Computed values

[PBEsol] wurtzite-structure Al₀.₇₅Sc₀.₂₅N with 16.7% of its cation sites occupied by Y, (0001) film at -1% biaxial strain, one quasi-random Al28Sc12Y8N48 cell (remark: not checked against measurements): longitudinal sound speed along c at open circuit = 7.84 km/s
[r²SCAN+rVV10] wurtzite GaN alloyed with Mg and W at 6.25% and 2.08% of the cation sites, respectively, stress-free, one quasi-random Ga44Mg3WN48 cell (remark: not checked against measurements): longitudinal sound speed along c at open circuit = 7.84 km/s
[r2SCAN] wurtzite Al0.75Sc0.25N with As on 8.33% of the anion sites, stress-free, one quasi-random Al36Sc12N44As4 cell: longitudinal sound speed along c at open circuit = 8.96 km/s
[r2SCAN] wurtzite-structure GaN with 8.33% of its cation sites occupied by Lu, (0001) film at -2% biaxial strain, one quasi-random Ga44Lu4N48 cell (remark: not checked against measurements): longitudinal sound speed along c at open circuit = 7.57 km/s
[PBEsol] wurtzite AlN alloyed with B and Gd at 12.5% and 12.5% of the cation sites, respectively, stress-free, one quasi-random Al36B6Gd6N48 cell: longitudinal sound speed along c at open circuit = 8.15 km/s
[r2SCAN] wurtzite-structure GaN with 20.8% of its cation sites occupied by B, stress-free, one quasi-random Ga38B10N48 cell (remark: not checked against measurements): longitudinal sound speed along c at open circuit = 8.41 km/s
[r2SCAN] wurtzite GaN alloyed with Mg and Mo at 6.25% and 2.08% of the cation sites, respectively, stress-free, one quasi-random Ga44Mg3MoN48 cell (remark: not checked against measurements): longitudinal sound speed along c at open circuit = 7.89 km/s
[LDA] wurtzite AlN alloyed with Mg and Sn at 4.17% and 4.17% of the cation sites, respectively, stress-free, one quasi-random Al44Mg2Sn2N48 cell: longitudinal sound speed along c at open circuit = 10.40 km/s
[LDA] wurtzite GaN alloyed with Li and Nb at 8.33% and 8.33% of the cation sites, respectively, stress-free, one quasi-random Ga40Li4Nb4N48 cell (remark: not checked against measurements): longitudinal sound speed along c at open circuit = 7.08 km/s
[r²SCAN+rVV10] wurtzite GaN with Sc on 58.3% of the cation sites, stress-free, one quasi-random Sc28Ga20N48 cell (remark: not checked against measurements): longitudinal sound speed along c at open circuit = 6.68 km/s
[PBEsol] wurtzite AlN with Mg on 25% of the cation sites and Ta on 12.5% of the cation sites, (0001) film at -2% biaxial strain, one quasi-random Al30Mg12Ta6N48 cell (remark: not checked against measurements): longitudinal sound speed along c at open circuit = 8.05 km/s
[PBEsol] wurtzite GaN in which Mg replaces 6.25% of the cations and 2.08% of the N sites are left vacant for charge compensation, stress-free, one quasi-random Ga45Mg3N47 cell (remark: not checked against measurements): longitudinal sound speed along c at open circuit = 7.79 km/s
[r²SCAN+rVV10] wurtzite ZnO with Sr on 25% of the cation sites, stress-free, one quasi-random Zn36Sr12O48 cell (remark: not checked against measurements): longitudinal sound speed along c at open circuit = 5.51 km/s
[LDA] In-doped wurtzite ZnO with In on 12.5% of cation sites and charge-compensating vacancies on 6.25% of cation sites, stress-free, one quasi-random Zn39In6O48 cell (remark: not checked against measurements; the gap is narrow, which makes responses unsure): longitudinal sound speed along c at open circuit = 5.53 km/s
[LDA] Mg,O-codoped wurtzite Al₀.₆₇Sc₀.₃₃N with 8.33% of the cation sites occupied by Mg and 8.33% of the anion sites by O, stress-free, one quasi-random Al28Sc16Mg4N44O4 cell: longitudinal sound speed along c at open circuit = 8.32 km/s
[PBEsol] wurtzite GaN with Be on 8.33% of the cation sites and Sn on 8.33% of the cation sites, stress-free, one quasi-random Ga40Be4Sn4N48 cell (remark: not checked against measurements): longitudinal sound speed along c at open circuit = 7.77 km/s
[r2SCAN] wurtzite-structure GaN with 4.17% of its cation sites occupied by B, (0001) film at +1% biaxial strain, one quasi-random Ga46B2N48 cell (remark: not checked against measurements): longitudinal sound speed along c at open circuit = 8.13 km/s
[LDA] wurtzite AlN with Y on 8.33% of the cation sites, (0001) film at +1% biaxial strain, one quasi-random Al44Y4N48 cell (remark: not checked against measurements): longitudinal sound speed along c at open circuit = 9.75 km/s
[r2SCAN] wurtzite GaN alloyed with Mg and Ge at 16.7% and 16.7% of the cation sites, respectively, stress-free, one quasi-random Ga32Mg8Ge8N48 cell (remark: not checked against measurements): longitudinal sound speed along c at open circuit = 8.00 km/s